DFT results

Crystal & Space group & Functional & Result \\
\hline
tetragonal Ti2MnFeCo4 & #123 & r2SCAN meta-GGA & volume 12 Å³ per atom \\
rhombohedral CsIO3 & #160 & r2SCAN meta-GGA & net magnetic moment 0.0 μB per atom \\
trigonal MoTeSe & #156 & HSE06 hybrid DFT & calculated band gap 0.5 eV \\
trigonal SrMn2P2 & #164 & r2SCAN meta-GGA & volume 21 Å³ per atom \\
cubic KTmPt4 & #216 & r2SCAN meta-GGA & density 14.64 g/cm³; states at Fermi level 0.813 per eV per atom \\
monoclinic U4BC3 & #12 & r2SCAN meta-GGA & formation energy -0.3 eV per atom \\
rhombohedral Mo2CF2 & #166 & r2SCAN+rVV10 & formation energy -1.1 eV per atom \\
hexagonal ScReC2 & #194 & DFT (PBE) & density 9.82 g/cm³; cohesive energy 7.27 eV/atom; states at Fermi level 0.06 per eV per atom \\